bare (110) face of tungsten, reaction AlMe2(OiPr) → AlMe(OiPr)* + Me* (AlMe2(OiPr) = isopropoxodimethylaluminium) at a full inhibitor layer of bis(dimethylamino)dimethylsilane (bound by SiMe2(NMe2)2 → SiC4H12N* + C2H6N*; 1.3 per nm²), 1.48 nm² cell
functional: optB88-vdW//r2SCAN+rVV10
remark: not checked against measurements; other bonds change too; the inhibitors move aside, over an unknown barrier
adsorbed-product state energy with respect to the isolated reactants: -0.76 eV

clean (10-10) surface of wurtzite ZnO, C atom (in C9H24HfN3; bonded to 3 H and N; one of 3 alike) of the adsorbed product of the step Hf(NEtMe)4 → Hf(NEtMe)3* + NEtMe*, coverage 0.75 per nm²
functional: PBEsol ΔSCF on r2SCAN+rVV10 geometries
remark: its lab check passed, but had no case like this; the product may have lower forms
C 1s binding energy (referenced to the vacuum level of the adsorbate-free surface, calibrated to one measured line): 290.68 eV

reaction 2 Ru(chd)(CO)3(g) + 3/2 Si2H6(g) → Ru2Si3(s) + 2 C6H6(g) + 6 CO(g) + 13/2 H2(g), chd: 1,3-cyclohexadiene
functional: optB88-vdW//rev-vdW-DF2
remark: this method missed its lab check, putting depositions too far uphill
ΔE_rxn (electronic): 1.65 eV
reaction free energy ΔG(T = 200 °C, pi = 1 bar for each gas): -5.90 eV
reaction free energy ΔG(T = 300 °C, pi = 1 bar for each gas): -7.28 eV
reaction free energy ΔG(T = 400 °C, pi = 1 bar for each gas): -8.65 eV

gaseous ZnEt2(NHMe2), name: (dimethylamine)diethylzinc
functional: PBE0-D3(BJ)//ωB97X-D3(BJ)
remark: not checked against measurements; the ion is at best metastable; a dipole-bound anion wouldn't show in this basis
AEA to a weakly bound anionic complex of fragments: -0.59 eV

reaction of [PH(O)2F]⁻ with H2O in water to give [PH(O)2(OH)]⁻ and HF, undissociated molecules at 1 mol/L in pure water, no explicit solvent
functional: DLPNO-CCSD(T)/CBS//B3LYP-D4 plus ωB97M-V/SMD solvation
remark: checked against only a few measurements; the continuum hydrates HF too weakly
Gibbs free energy of reaction at 25 °C: 28.1 kJ mol⁻¹

gaseous BMe3, name: trimethylborane
functional: binary-encounter-Bethe (BEB) theory on Hartree-Fock orbitals with an ωB97M-V threshold
remark: not checked against measurements
12 eV total electron ionisation (EI) cross-section: 0.256 Å²
15 eV total electron ionisation (EI) cross-section: 1.07 Å²
20 eV total electron ionisation (EI) cross-section: 3.72 Å²
30 eV total electron ionisation (EI) cross-section: 7.46 Å²
50 eV total electron ionisation (EI) cross-section: 10.5 Å²
70 eV total electron ionisation (EI) cross-section: 11.1 Å²

dissociation of gaseous LuI into Lu and I atoms
functional: CCSD(T)//ωB97X-D3(BJ)
remark: not checked against measurements; includes a large, rough spin-orbit shift; an atom's spin-orbit lowering may be too small
bond dissociation energy at 0 K: 4.01 eV

an isolated pair of neutral Ca and Cr atoms, lowest electronic state found, classical scattering by the repulsive part of the potential, Ca striking Cr at rest, by laboratory energy
functional: scalar-relativistic r2SCAN
remark: not checked against measurements
nuclear contribution to the stopping cross section at 177 eV: 273 eV Å²
nuclear contribution to the stopping cross section at 531 eV: 480 eV Å²
nuclear contribution to the stopping cross section at 1771 eV: 842 eV Å²
nuclear contribution to the stopping cross section at 5312 eV: 1190 eV Å²

low quartz (O2Si), F_i-C_O associate, charge -1
functional: r2SCAN
remark: such values missed their lab check
O 1s XPS binding energy shift from the pristine host (initial-state approximation, one atom 3.3 Å away from the defect center): -1.32 eV
oxygen 1s initial-state core-level shift (CLS) in binding energy with respect to the pristine crystal, for the one atom with the lower value among 2 inequivalent types 3.4 Å from the center of the defect: -1.26 eV
O 1s BE shift vs. defect-free bulk in the initial-state approximation (single atom 3.4 Å from the defect centre, higher-valued of 2 environments at this distance): -1.01 eV

defect complex V_O + 2 H near the heterointerface of an amorphous HfO2 film on amorphous InGaZn4O7, 1.8 Å into the amorphous HfO2 from interface 1
functional: HSE06
remark: one site in one model; the defect moves or rebonds away from this site; a lower structure may be missing; the passivant doesn't stay bonded at the defect; not checked against measurements
reaction energy for defect passivation using H2 molecules as source or sink of atoms, Fermi level at the middle of the amorphous InGaZn4O7 band gap (exothermic negative): -3.06 eV

InSb (space group F-43m), (110) surface, 18.5 Å slab, relaxed in the 1×1 cell, cut between atomic planes 2.32 Å apart, with In and Sb outermost on both sides
functional: r2SCAN
remark: may be a surface state
ionisation potential (vacuum level minus highest occupied level): 4.73 eV

Si(100)-(2×1), with one H on each dimer atom, etch step (*Ge)(*Si)(*SiH)SiH + H(g) → (*Ge)(*Si)SiH2 + *SiH• (H• breaking the Si-Si dimer bond; Ge in place of one of the site's Si neighbours), 1.18 nm² cell
functional: r2SCAN+rVV10
remark: this method missed its lab check on barriers; no saddle was found; semilocal DFT tends to lower or remove radicals' barriers
forward activation energy, relative to the initial state (IS): 0.00 eV

GaInO4Zn (space group R3m, No. 160), point defect Fe_In, ordered model, charge +2, 3 unpaired electrons, no free-carrier scattering, averaged over directions
functional: PBEsol (partly with r2SCAN force constants) + T-matrix and Boltzmann transport
remark: the same calculation in r2SCAN missed its lab check on dopants that give free carriers; the defect's scattering is probably a little low; leaves out scattering by the defect's spin or reorientation; the change in the bonds probably reaches beyond the atoms calculated; the real, disordered material conducts heat much less well
defect concentration for a 10% reduction in lattice thermal conductivity at 300 K: 3.4e+19 cm^-3
defect concentration for a 50% reduction in lattice thermal conductivity at 300 K: 6.5e+20 cm^-3

CF2O_ads on molybdenum (110)
functional: RPBE//rev-vdW-DF2
remark: the same calculation in rev-vdW-DF2 missed its lab check; some starts fell apart, so it may be short-lived
adsorption energy (negative values indicate binding): -0.50 eV
ΔEf [H2O(g)/CH4(g)/HF(g)/H2(g) reference]: 2.49 eV

amorphous oxide with a metal composition of In:Ga:Zn = 3:1:1, O atom (bonded to 3 In; 3.46 Å from the defect) at an O vacancy (charge 0; the missing O was bonded to 2 In and 2 Zn; nearest metals In at 1.8 Å, Zn at 2.0 Å, Zn at 2.1 Å, In at 2.4 Å and Zn at 3.2 Å)
functional: r2SCAN
remark: not checked against measurements; a learned potential made the glass; with the core hole its sign may differ
initial-state O 1s binding energy relative to the average for oxygen in the defect-free film: -0.56 eV
ΔEB(O 1s, initial state) with respect to the same site in the defect-free cell: -0.15 eV

amorphous oxide with a metal composition of In:Ga:Zn = 10:1:1, O atom (bonded to 4 In at 2.15 to 2.26 Å), defect-free, quenched sample 4
functional: HSE06 on r2SCAN geometries
remark: such values missed their lab check; a learned potential made the glass
oxygen-17 quadrupolar coupling C_Q: 2.26 MHz

gas-phase ion-pair formation e⁻ + GaMe(NEt2) → Ga(NEt2)⁺ + CH3⁻ + e⁻
functional: PBE0-D3(BJ)//ωB97X-D3(BJ)
remark: not checked against measurements
minimum energy thermochemically required for the reaction at 0 K: 8.29 eV

BN (space group F-43m, No. 216), point defect H_N, charge +2, no free-carrier scattering
functional: r2SCAN + T-matrix and Boltzmann transport
remark: this method missed its lab check on dopants that give free carriers; the defect's scattering is probably a little low
kL (300 K, defect conc. 1e17 cm⁻³): 812 W m⁻¹ K⁻¹
κL at 300 K with 1 × 10¹⁸ defects/cm³: 794 W m⁻¹ K⁻¹
phonon contribution to the thermal conductivity at 300 K with 1 × 10¹⁹ defects per cm³: 665 W m⁻¹ K⁻¹
phonon thermal conductivity at 300 K and a defect density of 1 × 10²⁰ cm⁻³: 350 W m⁻¹ K⁻¹
lattice part of the thermal conductivity at 300 K with 1 × 10²¹ defects per cm³: 125 W m⁻¹ K⁻¹

monoclinic (P21/c) Hf0.5Zr0.5O2 where La and Si occupy 6.25% and 3.12% of the cation sites and compensating vacancies occupy 1.56% of the O sites, stress-free, one quasi-random Zr15Hf14La2SiO63 cell
functional: PBEsol
mean static dielectric constant at fixed strain: 20.2
smallest principal value of εr^S (static): 16.9
median principal value of the static relative permittivity tensor, constant strain: 20.6
largest principal static dielectric constant at fixed strain: 23.0

S adatom on freestanding monolayer 1T-HfS2
functional: r2SCAN+rVV10
remark: such values missed their lab check
transition level ε(2+/0) measured from the VBM: -0.15 eV
transition level ε(2+/0) measured down from the CBM: 1.78 eV
CTL (+2/0) w.r.t. vacuum: -6.86 eV
transition level ε(0/2−) measured from the VBM: 1.76 eV
transition level ε(0/2−) measured down from the CBM: -0.13 eV
CTL (0/-2) w.r.t. vacuum: -4.95 eV

surface reaction CH3_ads → CH2_ads + H_ads on single-crystal Ru(10-11)
functional: r2SCAN+rVV10//rev-vdW-DF2
remark: not checked against measurements
ΔE_rxn (species adsorbed separately): -0.34 eV

CsCl-type CaCd, r2SCAN structure
functional: r2SCAN with spin–orbit coupling + Boltzmann transport with a constant relaxation time
remark: the same calculation in r2SCAN missed its lab check on Hall coefficients for a constant mean free path
low-field ordinary Hall constant at 295 K (positive if hole-like): -0.031 ×10⁻¹⁰ m³/C

gas-phase reaction InMe → In + Me
functional: PBE0-D3(BJ)
remark: not checked against measurements; spin-orbit coupling is treated only roughly
bond dissociation enthalpy, ΔH_298: 211.2 kJ mol⁻¹
reaction entropy change at 298 K, 1 bar: 109 J/(mol K)

non-crystalline In-Zn oxide of metal composition In:Zn = 1:5, In atom (bonded to 5 O and 1 H; to 5 O without the defect; 2.07 Å from the defect) at interstitial H (charge -1; as H on metal; nearest metals Zn at 1.6 Å, In at 2.1 Å, Zn at 2.6 Å, Zn at 3.2 Å and Zn at 3.2 Å)
functional: r2SCAN
remark: such values missed their lab check, which had only other elements; a learned potential made the glass; usually not the lowest form at this charge
indium-115 quadrupolar coupling C_Q: -116 MHz
EFG tensor asymmetry: 0.04

gaseous IrI2, name: iridium diiodide
functional: binary-encounter-Bethe (BEB) theory on Hartree-Fock orbitals with an ωB97M-V threshold
remark: not checked against measurements; Hartree-Fock's electronic state may differ from DFT's
10 eV total electron ionisation (EI) cross-section: 0.162 Å²
12 eV total electron ionisation (EI) cross-section: 1.35 Å²
15 eV total electron ionisation (EI) cross-section: 4.09 Å²
20 eV total electron ionisation (EI) cross-section: 7.90 Å²
30 eV total electron ionisation (EI) cross-section: 12.2 Å²
50 eV total electron ionisation (EI) cross-section: 14.9 Å²

wurtzite AlN with B on 16.7% of the cation sites and Lu on 16.7% of the cation sites, stress-free, one quasi-random Al32B8Lu8N48 cell, single domain
functional: HSE06
remark: not checked against measurements
elastic modulus C11: 303 GPa
elastic modulus C12: 133 GPa
elastic modulus C13: 116 GPa
elastic modulus C33: 272 GPa
elastic modulus C44: 103 GPa

NiI* on Si-terminated NiSi2(111)
functional: rev-vdW-DF2
remark: this method missed its lab check
formation energy, ΔE_form, using solid Ni, HI gas and H2 gas as references: -1.73 eV

In2NiY (space group Cmcm, No. 63), r2SCAN structure, axes a < c < b
functional: r2SCAN + Boltzmann transport with a constant relaxation time
remark: this method missed its lab check on Hall coefficients for a constant mean free path
weak-field ordinary Hall coefficient at 295 K with the magnetic field along the a axis: 2.37 ×10⁻¹⁰ m³/C
low-field ordinary Hall constant at 295 K for a field applied along the b direction (positive if hole-like): 2.63 ×10⁻¹⁰ m³/C
RH (ordinary, B → 0, B ∥ c, T = 295 K, negative if electron-like): 4.33 ×10⁻¹⁰ m³/C
directionally averaged low-field Hall coefficient R0 at T = 295 K: 3.11 ×10⁻¹⁰ m³/C

O vacancy with 2 added H near the a-SiO2/a-InGaZnO4 interface (model 2), 3.2 Å into the amorphous InGaZnO4 from interface 1
functional: TASK
remark: one site in one model; the glass itself may hold the carrier; the passivant doesn't stay bonded at the defect; the defect moves or rebonds away from this site; an unsure charge correction; its depth differs with its charge; the same calculation in HSE06 missed its lab check
+4/+2 CTL referenced to the VBM of amorphous InGaZnO4: 2.20 eV

the gas-phase reaction Hf(NEt2)4 + HF → HfF(NEt2)3 + HNEt2
functional: transition-state theory on r2SCAN-D4//PBE0-D3(BJ)
remark: not checked against measurements; the reactants first form a complex; the barrier from the reactants' complex may be much higher
common logarithm of the pseudo-unimolecular rate constant in s⁻¹ at 300 °C with the co-reactant at 100 Pa: 6.4
common logarithm of the pseudo-unimolecular rate constant in s⁻¹ at 400 °C with the co-reactant at 100 Pa: 5.8

tetragonal NiZn
functional: HSE06
remark: not checked against measurements
ρλ along the a axis at constant λ: 13.9 ×10⁻¹⁶ Ω m²
(ρ₀λ)_c, constant mean free path: 6.26 ×10⁻¹⁶ Ω m²
(ρ₀λ)_avg, average over transport directions, constant mean free path: 9.88 ×10⁻¹⁶ Ω m²

clean (-111) face of ZrO2 in the monoclinic phase, Cl atom (bonded to Hf, and to Zr of the surface; one of 2 alike) of intact adsorbed HfCl4, coverage 0.75 per nm²
functional: PBEsol ΔSCF on r2SCAN+rVV10 geometries
remark: its lab check passed, but had no case like this; partly dissociated, with a bond stretched by over 18%
Cl 2p3/2 binding energy (referenced to the vacuum level of the adsorbate-free surface, calibrated to one measured line): 203.59 eV